Computed values

Task: estimate the DFT-r2SCAN result for cubic perovskite cesium calcium fluoride.
Answer: density ρ 4.14 g/cc, signed distance to the hull of all other phases (positive above) -11 meV atom⁻¹ and cohesive energy 4.82 eV per atom

Q: What does DFT-r2SCAN give for hexagonal Ba3Co(CN)3 [P6_3/m, hexagonal]?
A: The density ρ is 4.43 g/cc, the signed distance to the hull of all other phases (positive above) is -145 meV atom⁻¹ and the cohesive energy is 5.54 eV per atom.

Q: What does r²SCAN+rVV10 give for orthorhombic LuAlC [Cmcm, orthorhombic]?
A: The density ρ is 7.79 g/cc, the signed distance to the hull of all other phases (positive above) is 4 meV atom⁻¹, the cohesive energy is 5.92 eV per atom and the total DOS at the Fermi energy is 0.11 per eV per atom.

Q: What does DFT-r2SCAN give for L12 ScRh3?
A: The density ρ is 9.93 g/cc, the signed distance to the hull of all other phases (positive above) is -45 meV atom⁻¹, the cohesive energy is 5.73 eV per atom and the total DOS at the Fermi energy is 0.87 per eV per atom.